First-principles data

According to rev-vdW-DF2, the surface reaction CH3NCH(ads) + O(ads) → CH3NC(ads) + OH(ads) on Mo(321) (remark: not checked against measurements) has a reaction energy relative to isolated adsorbed species, without coadsorbate interactions of 0.35 eV.

According to optB88-vdW//rev-vdW-DF2, the reaction CH3C(C)CH* → CH3CC* + CH* on Ru(10-11) (remark: not checked against measurements) has a reaction energy relative to isolated adsorbed species, without coadsorbate interactions of -0.68 eV.